Calculated properties

When CaPdIn5 [P4/mmm] is calculated with DFT-PBEsol, the enthalpy of formation is -0.41 eV atom⁻¹.